- orthorhombic Al$_3$As$_2$P (Cmc2$_1$, #36): MACE-MPA-0 (machine-learned potential) bulk elastic modulus 86 GPa
- tetragonal Sr$_2$ZnN$_2$ (I4/mmm, #139), (001) in-plane biaxial strain of -1%: GGA-PBEsol wavenumber of the lowest-lying optical phonon at the Brillouin zone centre (negative if imaginary) 109.7 1/cm
- rhombohedral GeSi$_6$C$_7$ (R3m, #160): GFN1-xTB (tight binding) effective mass of electrons 0.64 m_0
- Cd4ZnHgTe6 (Pm): GGA-PBEsol average volume per atom 33 Å3/atom